CsVH2Cl8 (C2/m)
functional: r2SCAN+rVV10
cesium 5p occupation number per atom: 6.0
occupied Cs 5p band center relative to the valence band maximum: -6.30 eV
vanadium 3d occupation number per atom: 3.4
occupied V 3d band center relative to the valence band maximum: -3.16 eV
hydrogen 1s occupation number per atom: 0.4
occupied H 1s band center relative to the valence band maximum: -5.40 eV

CrPt12Sn3 (P4/mmm)
functional: DFT-r2SCAN
tin 5p occupation number per atom: 2.5
mean energy of the filled tin 5p states measured from the Fermi level: -5.40 eV

Sc3Fe2Zn (P4/mmm)
functional: DFT-r2SCAN
scandium 3d occupation number per atom: 2.0
mean energy of the filled scandium 3d states measured from the Fermi level: -1.59 eV
iron 3d occupation number per atom: 6.8
mean energy of the filled iron 3d states measured from the Fermi level: -2.36 eV
zinc 3d occupation number per atom: 9.9
mean energy of the filled zinc 3d states measured from the Fermi level: -7.13 eV

C7H9AuN4S2 (P-1)
functional: r2SCAN+rVV10
gold 5d occupation number per atom: 9.6
occupied Au 5d band center relative to the valence band maximum: -3.19 eV
carbon 2p occupation number per atom: 2.6
occupied C 2p band center relative to the valence band maximum: -6.04 eV
nitrogen 2p occupation number per atom: 3.2
occupied N 2p band center relative to the valence band maximum: -5.04 eV

ScAgAuAl (F-43m)
functional: DFT-r2SCAN
aluminum 3p occupation number per atom: 2.8
mean energy of the filled aluminum 3p states measured from the Fermi level: -3.19 eV

BaPt2SnBi (P21/m)
functional: r2SCAN+rVV10
barium 5p occupation number per atom: 6.0
mean energy of the filled barium 5p states measured from the Fermi level: -13.65 eV
platinum 5d occupation number per atom: 9.2
mean energy of the filled platinum 5d states measured from the Fermi level: -3.25 eV
tin 5s occupation number per atom: 1.5
mean energy of the filled tin 5s states measured from the Fermi level: -7.80 eV

Sc3IrPd2Sn3 (P-62m)
functional: DFT-r2SCAN
scandium 3d occupation number per atom: 1.8
mean energy of the filled scandium 3d states measured from the Fermi level: -2.13 eV
iridium 5d occupation number per atom: 8.2
mean energy of the filled iridium 5d states measured from the Fermi level: -2.92 eV
palladium 4d occupation number per atom: 9.3
mean energy of the filled palladium 4d states measured from the Fermi level: -3.55 eV

Sc2Mg2Ag3 (R-3m)
functional: DFT-r2SCAN
scandium 3d occupation number per atom: 2.0
mean energy of the filled scandium 3d states measured from the Fermi level: -1.73 eV
silver 4d occupation number per atom: 9.8
mean energy of the filled silver 4d states measured from the Fermi level: -5.54 eV

Y3Mg2Au4 (Amm2)
functional: DFT-r2SCAN
yttrium 4d occupation number per atom: 2.2
mean energy of the filled yttrium 4d states measured from the Fermi level: -2.34 eV
gold 5d occupation number per atom: 9.6
mean energy of the filled gold 5d states measured from the Fermi level: -5.07 eV

C12H20AuN3Se (P-1)
functional: r2SCAN+rVV10
carbon 2p occupation number per atom: 2.9
occupied C 2p band center relative to the valence band maximum: -4.58 eV
selenium 4p occupation number per atom: 4.3
occupied Se 4p band center relative to the valence band maximum: -2.14 eV

Ba2Au7Ga12 (P-3)
functional: DFT-r2SCAN
barium 5p occupation number per atom: 5.9
mean energy of the filled barium 5p states measured from the Fermi level: -13.60 eV
gold 5d occupation number per atom: 9.5
mean energy of the filled gold 5d states measured from the Fermi level: -5.29 eV
gallium 4s occupation number per atom: 1.3
mean energy of the filled gallium 4s states measured from the Fermi level: -6.03 eV

C7H5KO5S (P-1)
functional: r2SCAN+rVV10
oxygen 2p occupation number per atom: 4.8
occupied O 2p band center relative to the valence band maximum: -2.82 eV
sulfur 3p occupation number per atom: 1.5
occupied S 3p band center relative to the valence band maximum: -6.19 eV

Ga2Se2S (Cc)
functional: DFT-r2SCAN
gallium 4s occupation number per atom: 1.0
occupied Ga 4s band center relative to the valence band maximum: -7.68 eV
gallium 4p occupation number per atom: 1.7
selenium 4p occupation number per atom: 4.4
occupied Se 4p band center relative to the valence band maximum: -2.71 eV
sulfur 3p occupation number per atom: 4.5

pyrite platinum pernitride
functional: DFT-r2SCAN
platinum 5d occupation number per atom: 7.9
occupied Pt 5d band center relative to the valence band maximum: -4.12 eV
nitrogen 2p occupation number per atom: 3.6
occupied N 2p band center relative to the valence band maximum: -5.61 eV

La3NiRh (C2/m)
functional: DFT-r2SCAN
rhodium 4d occupation number per atom: 8.3
mean energy of the filled rhodium 4d states measured from the Fermi level: -2.83 eV

ErRhGe (Pnma)
functional: DFT-r2SCAN
erbium 5d occupation number per atom: 2.1
mean energy of the filled erbium 5d states measured from the Fermi level: -2.67 eV
rhodium 4d occupation number per atom: 8.3
mean energy of the filled rhodium 4d states measured from the Fermi level: -2.77 eV
germanium 4s occupation number per atom: 1.3
mean energy of the filled germanium 4s states measured from the Fermi level: -9.29 eV

dichromium triselenide (R-3c)
functional: DFT-r2SCAN
chromium 3d occupation number per atom: 4.7
occupied Cr 3d band center relative to the valence band maximum: -2.67 eV
selenium 4p occupation number per atom: 4.6
occupied Se 4p band center relative to the valence band maximum: -3.36 eV

La7Ge3 (P63mc)
functional: DFT-r2SCAN
germanium 4p occupation number per atom: 3.0
mean energy of the filled germanium 4p states measured from the Fermi level: -1.78 eV

Lu4Os7Ge6 (Im-3m)
functional: DFT-r2SCAN
lutetium 5d occupation number per atom: 2.3
mean energy of the filled lutetium 5d states measured from the Fermi level: -3.29 eV
lutetium 4f occupation number per atom: 14
mean energy of the filled lutetium 4f states measured from the Fermi level: -4.22 eV
osmium 5d occupation number per atom: 7.1
mean energy of the filled osmium 5d states measured from the Fermi level: -2.50 eV

K3Gd(C2O4)3·3H2O (P-1)
functional: r2SCAN+rVV10
hydrogen 1s occupation number per atom: 0.4
occupied H 1s band center relative to the valence band maximum: -6.66 eV
carbon 2p occupation number per atom: 1.9
occupied C 2p band center relative to the valence band maximum: -6.23 eV
oxygen 2p occupation number per atom: 4.8
occupied O 2p band center relative to the valence band maximum: -3.17 eV

BaSrGaGeN (P21/m)
functional: r2SCAN+rVV10
germanium 4s occupation number per atom: 1.5
occupied Ge 4s band center relative to the valence band maximum: -7.90 eV
germanium 4p occupation number per atom: 3.6
occupied Ge 4p band center relative to the valence band maximum: -1.63 eV
nitrogen 2p occupation number per atom: 4.5
occupied N 2p band center relative to the valence band maximum: -2.34 eV

Ni2AsTe2 (P63/mmc)
functional: r2SCAN+rVV10
nickel 3d occupation number per atom: 8.8
mean energy of the filled nickel 3d states measured from the Fermi level: -2.47 eV
arsenic 4s occupation number per atom: 1.8
mean energy of the filled arsenic 4s states measured from the Fermi level: -11.62 eV
arsenic 4p occupation number per atom: 3.6
mean energy of the filled arsenic 4p states measured from the Fermi level: -4.38 eV

YMn2Si2C (P4/mmm)
functional: DFT-r2SCAN
carbon 2p occupation number per atom: 3.3
mean energy of the filled carbon 2p states measured from the Fermi level: -4.25 eV

BiRhTe (P21/c)
functional: DFT-r2SCAN
tellurium 5s occupation number per atom: 1.8
mean energy of the filled tellurium 5s states measured from the Fermi level: -11.99 eV
tellurium 5p occupation number per atom: 4.1
mean energy of the filled tellurium 5p states measured from the Fermi level: -3.78 eV

V6Mo5Rh (Immm)
functional: DFT-r2SCAN
vanadium 3d occupation number per atom: 3.8
mean energy of the filled vanadium 3d states measured from the Fermi level: -1.89 eV
molybdenum 4d occupation number per atom: 5.4
mean energy of the filled molybdenum 4d states measured from the Fermi level: -2.33 eV
rhodium 4d occupation number per atom: 8.2
mean energy of the filled rhodium 4d states measured from the Fermi level: -3.53 eV

Bi3AmS6 (P21/m)
functional: r2SCAN+rVV10
sulfur 3p occupation number per atom: 4.6
mean energy of the filled sulfur 3p states measured from the Fermi level: -2.51 eV

La3Ru2Ge7 (Cmmm)
functional: DFT-r2SCAN
lanthanum 5d occupation number per atom: 2.2
mean energy of the filled lanthanum 5d states measured from the Fermi level: -2.72 eV
lanthanum 4f occupation number per atom: 0.2
mean energy of the filled lanthanum 4f states measured from the Fermi level: -1.64 eV
ruthenium 4d occupation number per atom: 7.4
mean energy of the filled ruthenium 4d states measured from the Fermi level: -2.58 eV

HoPdAs (Pnma)
functional: DFT-r2SCAN
holmium 5d occupation number per atom: 2.1
palladium 4d occupation number per atom: 9.3
mean energy of the filled palladium 4d states measured from the Fermi level: -3.57 eV
arsenic 4s occupation number per atom: 1.5
mean energy of the filled arsenic 4s states measured from the Fermi level: -12.01 eV
arsenic 4p occupation number per atom: 3.8

ThCr2Si2-type CeNi2As2
functional: DFT-r2SCAN
cerium 5d occupation number per atom: 2.4
cerium 4f occupation number per atom: 1.2
mean energy of the filled cerium 4f states measured from the Fermi level: -0.52 eV
nickel 3d occupation number per atom: 8.9
mean energy of the filled nickel 3d states measured from the Fermi level: -2.09 eV
arsenic 4s occupation number per atom: 1.5

PdCu4Au (P21/m)
functional: DFT-r2SCAN
palladium 4d occupation number per atom: 9.5
mean energy of the filled palladium 4d states measured from the Fermi level: -2.75 eV
copper 3d occupation number per atom: 9.8
mean energy of the filled copper 3d states measured from the Fermi level: -2.60 eV
gold 5d occupation number per atom: 9.7
mean energy of the filled gold 5d states measured from the Fermi level: -5.06 eV

Ba2MnS4 (I4/mmm)
functional: r2SCAN+rVV10
barium 5p occupation number per atom: 6.0
mean energy of the filled barium 5p states measured from the Fermi level: -11.82 eV
manganese 3d occupation number per atom: 5.3
mean energy of the filled manganese 3d states measured from the Fermi level: -3.17 eV
sulfur 3p occupation number per atom: 5.0
mean energy of the filled sulfur 3p states measured from the Fermi level: -1.90 eV

La2PuS5 (Pnma)
functional: DFT-r2SCAN
lanthanum 5d occupation number per atom: 1.7
lanthanum 4f occupation number per atom: 0.2
occupied La 4f band center relative to the valence band maximum: -1.99 eV
plutonium 6d occupation number per atom: 2.4
plutonium 5f occupation number per atom: 5.0
occupied Pu 5f band center relative to the valence band maximum: -1.71 eV